Computed values

DFT-HSE06 run on Si, Se_Si–Ni_i center, net spin 1 μB at charge +1 and 0 μB at charge 0 finished: mass-weighted structural difference ΔQ = (Σ mi ΔR_i²)^½ between charge states +1 and 0 = 1.45 amu^½ Å, maximum atomic displacement between charge states +1 and 0 = 0.14 angstrom
DFT-HSE06 run on monoclinic ZrO2 [No. 14], Pb_Zr defect, net spin 0 μB at charge 0 and 1 μB at charge -1 (remark: one charge is never the lowest (negative U)) finished: mass-weighted structural difference ΔQ = (Σ mi ΔR_i²)^½ between charge states 0 and -1 = 1.69 amu^½ Å, maximum atomic displacement between charge states 0 and -1 = 0.16 angstrom
DFT-r2SCAN run on monoclinic HfO2 [P21/c], Ca on Hf's site next to a vacancy of O, on the O site with 3 Hf neighbours at a mean 2.08 Å, net spin 0 μB at charge 0 and 1 μB at charge -1, in a metastable form at charge -1 finished: mass-weighted structural difference ΔQ = (Σ mi ΔR_i²)^½ between charge states 0 and -1 = 3.45 amu^½ Å, maximum atomic displacement between charge states 0 and -1 = 0.30 angstrom
DD-r2SCAN run on low quartz (SiO2), C_O–Li_i center, net spin 0 μB at charge +3 and 1 μB at charge +2 (remark: the same atoms are lower as another defect; one charge is never the lowest (negative U); the pair isn't bound at some charges; an unsure charge correction) finished: mass-weighted structural difference ΔQ = (Σ mi ΔR_i²)^½ between charge states +3 and +2 = 1.59 amu^½ Å, maximum atomic displacement between charge states +3 and +2 = 0.14 angstrom
DFT-HSE06 run on β-Si3N4 [P63/m], Mg on Si's site next to Ti on Si's site, net spin 0 μB at charge -2 and 1 μB at charge -3 (remark: the pair isn't bound at some charges) finished: mass-weighted structural difference ΔQ = (Σ mi ΔR_i²)^½ between charge states -2 and -3 = 1.10 amu^½ Å, maximum atomic displacement between charge states -2 and -3 = 0.10 angstrom
DFT-r2SCAN run on beta-Ga2O3, Li_Ga–v_O center, on the Ga site with 4 O neighbours at a mean 1.84 Å and the O site with 3 Ga neighbours at a mean 1.91 Å, net spin 1 μB at charge +1 and 0 μB at charge 0 finished: mass-weighted structural difference ΔQ = (Σ mi ΔR_i²)^½ between charge states +1 and 0 = 2.21 amu^½ Å, maximum atomic displacement between charge states +1 and 0 = 0.21 angstrom
HISS run on cubic Y2O3 [Ia-3], interstitial H, net spin 1 μB at charge 0 and 0 μB at charge -1, in a metastable form at charge 0 (remark: one charge is never the lowest (negative U)) finished: mass-weighted structural difference ΔQ = (Σ mi ΔR_i²)^½ between charge states 0 and -1 = 3.14 amu^½ Å, maximum atomic displacement between charge states 0 and -1 = 0.18 angstrom
DFT-HSE06 run on interstitial H near the interface of amorphous Al2O3 on ZnO(11-20), 2.7 Å into the amorphous Al2O3 from interface 1, bonded to 1 O at charge +1, bonded to 2 Al at charge -1 (remark: one site in one model; one charge is only metastable; not converged with the cell's size; this method missed its lab check; includes rebonding) finished: mass-weighted atomic displacement on charge capture or emission, ΔQ (+1/-1) = 11.7 amu^½ Å
HISS run on wurtzite GaN [P63mc], Fe on Ga's site next to Ge on Ga's site, net spin 5 μB at charge +1 and 4 μB at charge 0 finished: mass-weighted structural difference ΔQ = (Σ mi ΔR_i²)^½ between charge states +1 and 0 = 0.95 amu^½ Å, maximum atomic displacement between charge states +1 and 0 = 0.09 angstrom
DFT-HSE06 run on cubic In2O3, Te_O defect, net spin 1 μB at charge +3 and 0 μB at charge +2, in a metastable form at charge +3 (remark: it has rearranged away from the named sites; one charge is never the lowest (negative U)) finished: mass-weighted structural difference ΔQ = (Σ mi ΔR_i²)^½ between charge states +3 and +2 = 9.57 amu^½ Å, maximum atomic displacement between charge states +3 and +2 = 0.62 angstrom
DFT-r2SCAN run on diamond (C), In_C defect, net spin 2 μB at charge +1 and 1 μB at charge 0 finished: mass-weighted structural difference ΔQ = (Σ mi ΔR_i²)^½ between charge states +1 and 0 = 0.44 amu^½ Å, maximum atomic displacement between charge states +1 and 0 = 0.03 angstrom
DD-r2SCAN run on alpha-Al2O3 [No. 167], Al_i defect, net spin 1 μB at charge 0 and 0 μB at charge -1, in a metastable form at charge 0 finished: mass-weighted structural difference ΔQ = (Σ mi ΔR_i²)^½ between charge states 0 and -1 = 1.85 amu^½ Å, maximum atomic displacement between charge states 0 and -1 = 0.21 angstrom
DFT-HSE06 run on an O vacancy near the interface of Al2O3 on As-terminated In0.5Ga0.5As(001), 5.2 Å into the amorphous Al2O3 from interface 1, the upper As-terminated (001) face of In0.5Ga0.5As against Al2O3, at a site bonded to 3 Al (remark: one site in one model; one charge is only metastable; the glass itself may hold the carrier; not converged with the cell's size; a lower structure may be missing; this method missed its lab check; includes rebonding) finished: mass-weighted atomic displacement on charge capture or emission, ΔQ (+2/+1) = 4.8 amu^½ Å
DFT-r2SCAN run on 4H-SiC [No. 186], Be_Si–Mg_Si center, on the quasi-cubic site of Si and the quasi-cubic site of Si, net spin 0 μB at charge -2 and 1 μB at charge -3, in a metastable form at charge -3 (remark: the spin is unsure; the pair isn't bound at some charges) finished: mass-weighted structural difference ΔQ = (Σ mi ΔR_i²)^½ between charge states -2 and -3 = 0.75 amu^½ Å, maximum atomic displacement between charge states -2 and -3 = 0.13 angstrom
DFT-HSE06 run on near-interfacial oxygen vacancy in the Al2O3/Si(001) system, 5.3 Å into the amorphous Al2O3 from interface 2, the lower (001) face of Si against Al2O3, at a site bonded to 3 Al (remark: one site in one model; one charge is only metastable; includes a wider rearrangement of the stack; not converged with the cell's size; a lower structure may be missing; this method missed its lab check; includes rebonding) finished: mass-weighted atomic displacement on charge capture or emission, ΔQ (+2/+1) = 9.9 amu^½ Å
DFT-HSE06 run on CdTe, Ru_Cd defect, net spin 4 μB at charge 0 and 3 μB at charge -1 finished: mass-weighted structural difference ΔQ = (Σ mi ΔR_i²)^½ between charge states 0 and -1 = 2.25 amu^½ Å, maximum atomic displacement between charge states 0 and -1 = 0.05 angstrom
HISS run on wurtzite AlN [P63mc], Ir on Al's site, net spin 1 μB at charge +1 and 2 μB at charge 0 finished: mass-weighted structural difference ΔQ = (Σ mi ΔR_i²)^½ between charge states +1 and 0 = 1.39 amu^½ Å, maximum atomic displacement between charge states +1 and 0 = 0.12 angstrom
HSE06+D3(BJ) run on O vacancy near the interface of a-HfO2 on ML WS2, 4.3 Å into the amorphous HfO2 from interface 2, at a site bonded to 4 Hf (remark: one site in one model; one charge is only metastable; includes a wider rearrangement of the stack; not converged with the cell's size; a lower structure may be missing; this method missed its lab check; includes rebonding) finished: mass-weighted atomic displacement on charge capture or emission, ΔQ (+2/0) = 26.4 amu^½ Å
DD-r2SCAN run on zinc-blende GaAs [F-43m], Be on Ga's site next to a vacancy of As, net spin 1 μB at charge +1 and 0 μB at charge 0, in a metastable form at charge +1 and 0 (remark: one charge is never the lowest (negative U)) finished: mass-weighted structural difference ΔQ = (Σ mi ΔR_i²)^½ between charge states +1 and 0 = 9.39 amu^½ Å, maximum atomic displacement between charge states +1 and 0 = 0.85 angstrom
DFT-HSE06 run on extra F atom at an interstitial site near the amorphous HfO2/amorphous InGa3Zn2O8 interface, 5.4 Å into the amorphous InGa3Zn2O8 from interface 1, bonded to 1 Ga at charge +1, bonded to 2 Zn at charge -1 (remark: one site in one model; a metastable level; the glass itself may hold the carrier; includes a wider rearrangement of the stack; involves a charge at which the stack's own anions bond to each other; the defect moves or rebonds away from this site; this method missed its lab check; includes rebonding) finished: mass-weighted atomic displacement on charge capture or emission, ΔQ (+1/0) = 20.4 amu^½ Å
DFT-HSE06 run on HfZrO4 [No. 7], Rh_Hf defect, net spin 1 μB at charge -2 and 0 μB at charge -3, in a metastable form at charge -2 finished: mass-weighted structural difference ΔQ = (Σ mi ΔR_i²)^½ between charge states -2 and -3 = 3.13 amu^½ Å, maximum atomic displacement between charge states -2 and -3 = 0.43 angstrom
DFT-HSE06 run on A-type La2O3, C_O defect, net spin 0 μB at charge +4 and 1 μB at charge +3, in a metastable form at charge +4 (remark: one charge is never the lowest (negative U)) finished: mass-weighted structural difference ΔQ = (Σ mi ΔR_i²)^½ between charge states +4 and +3 = 3.43 amu^½ Å, maximum atomic displacement between charge states +4 and +3 = 0.17 angstrom
DFT-r2SCAN run on HfSiO4 [No. 141], Sb_Hf defect, net spin 1 μB at charge -2 and 0 μB at charge -3 (remark: one charge is never the lowest (negative U)) finished: mass-weighted structural difference ΔQ = (Σ mi ΔR_i²)^½ between charge states -2 and -3 = 10.25 amu^½ Å, maximum atomic displacement between charge states -2 and -3 = 1.39 angstrom
DFT-HSE06 run on an As vacancy near the interface of Al2O3 on As-terminated GaAs(001), 3.6 Å into the GaAs from interface 1, the upper As-terminated (001) face of GaAs against Al2O3, at a site bonded to 4 Ga (remark: one site in one model; the defect moves or rebonds away from this site; not converged with the cell's size; this method missed its lab check; includes rebonding) finished: mass-weighted atomic displacement on charge capture or emission, ΔQ (-1/-3) = 32.2 amu^½ Å
DFT-HSE06 run on H interstitial defect near the Si3N4–GaN(1-100) interface, 0.8 Å into the amorphous Si3N4 from interface 2, bonded to 1 N at charge +1, bonded to 1 Ga + 1 Si at charge -1 (remark: one site in one model; one charge is only metastable; this method missed its lab check; includes rebonding) finished: mass-weighted atomic displacement on charge capture or emission, ΔQ (+1/-1) = 5.9 amu^½ Å
HISS run on rutile GeO2 [No. 136], Cu_Ge defect, net spin 4 μB at charge +1 and 3 μB at charge 0 finished: mass-weighted structural difference ΔQ = (Σ mi ΔR_i²)^½ between charge states +1 and 0 = 2.39 amu^½ Å, maximum atomic displacement between charge states +1 and 0 = 0.20 angstrom
DFT-HSE06 run on an O vacancy near the interface of SiO2 on Ge(001), 0.4 Å into the Ge from interface 2, at a site bonded to 2 Ge (remark: one site in one model; one charge is only metastable; this method missed its lab check; includes rebonding) finished: mass-weighted atomic displacement on charge capture or emission, ΔQ (0/-2) = 16.3 amu^½ Å
DFT-HSE06 run on InP, As_In defect, net spin 1 μB at charge +1 and 0 μB at charge 0 finished: mass-weighted structural difference ΔQ = (Σ mi ΔR_i²)^½ between charge states +1 and 0 = 1.68 amu^½ Å, maximum atomic displacement between charge states +1 and 0 = 0.08 angstrom
DFT-HSE06 run on H_i near the interfaces of the HfO2/SiO2/Si(110) stack, 1.2 Å into the Si from interface 1, the upper (110) face of Si against SiO2, bonded to 1 O at charge +1, bonded to 1 Si at charge -1 (remark: one site in one model; its depth differs with its charge; this method missed its lab check; includes rebonding) finished: mass-weighted atomic displacement on charge capture or emission, ΔQ (+1/-1) = 9.2 amu^½ Å
DFT-HSE06 run on O interstitial defect near the Al2O3–GaN(0001) interface, 3.8 Å into the amorphous Al2O3 from interface 1, the Ga face, (0001), of GaN against Al2O3, bonded to 2 Al + 1 O at charge 0, bonded to 3 Al at charge -2 (remark: one site in one model; this method missed its lab check; includes rebonding) finished: mass-weighted atomic displacement on charge capture or emission, ΔQ (0/-2) = 8.5 amu^½ Å
DFT-HSE06 run on O interstitial near the amorphous Al2O3/bixbyite In2O3(001) interface, 0.0 Å into the amorphous Al2O3 from interface 2, bonded to 1 Al + 1 In + 1 O at charge +2, bonded to 4 In at charge -2 (remark: one site in one model; a metastable level; not converged with the cell's size; this method missed its lab check; includes rebonding) finished: mass-weighted atomic displacement on charge capture or emission, ΔQ (+2/+1) = 7.7 amu^½ Å
DD-r2SCAN run on InGaZnO4 [No. 10], F_O–Li_Zn center, with its cations ordered, on the O site with 3 In + 1 Zn neighbours at a mean 2.12 Å, net spin 1 μB at charge +1 and 0 μB at charge 0, in a metastable form at charge +1 finished: mass-weighted structural difference ΔQ = (Σ mi ΔR_i²)^½ between charge states +1 and 0 = 2.92 amu^½ Å, maximum atomic displacement between charge states +1 and 0 = 0.16 angstrom